DFT results

Compound; Space group; System; Method; Remark; Result; measured
TiNi; P4/nmm; -; DFT-PBE; -; "DOS at E_F 1.124 states/eV per atom; average v_F 2.085 10⁵ m/s"; -
IrPd₃; P6̄m2; at 4 GPa; SCAN; -; DOS at E_F 1.639 states/eV per atom; -
CdIn₂SnO₄; P3̄m1; -; r2SCAN+rVV10; doubtful; DOS at E_F 0.158 states/eV per atom; -
Al₃Cu; I4/mmm; -; DFT-r2SCAN; -; "DOS at E_F 0.329 states/eV per atom; average v_F 13.14 10⁵ m/s"; -
ReSTe; P6̄m2; -; PBE+D3(BJ); -; "DOS at E_F 0.780 states/eV per atom; electron spin polarization in an energy window around E_F 13.43 %; largest atomic spin magnetic moment 0.354 μB"; -
Au; Fm-3m; -; DFT-PBEsol; -; "DOS at E_F 0.284 states/eV per atom; average v_F 13.35 10⁵ m/s; G_VRH 25.46 GPa; modulus of elasticity (Hill average) 72.80 GPa; elastic modulus C11 192.0 GPa; elastic modulus C12 163.7 GPa"; shear modulus = 27.8 GPa (298 K), Young's modulus = 80 GPa (fcc, 293 K), C11 = 186 GPa (fcc), C12 = 161 GPa (single crystal, 298 K)
Gd3CeO4; Amm2; at 10 GPa; DFT-r2SCAN; -; "DOS at E_F 0.519 states/eV per atom; electron spin polarization in an energy window around E_F 65.21 %; largest atomic spin magnetic moment 6.993 μB"; -
NbS₂; -; two-dimensional crystal, +1% biaxial strain in its plane; DFT-r2SCAN; -; "DOS at E_F 1.022 states/eV per atom; strain energy per atom 2.847 meV per atom; avg. in-plane σ_2D (tension > 0) 1.502 N/m"; -
Mn₃Pt; P6₃/mmc; -; WC; -; DOS at E_F 0.469 states/eV per atom; -
RuIrGa₂; P4/mmm; -; DFT (LDA); -; "DOS at E_F 0.361 states/eV per atom; average v_F 6.291 10⁵ m/s"; -
WMoO4; Cmmm; -1.5% uniaxial strain along [010]; RPBE; -; DOS at E_F 0.319 states/eV per atom; -
NiSi; Pmmn; -; RPBE; -; "DOS at E_F 0.271 states/eV per atom; average v_F 5.845 10⁵ m/s"; -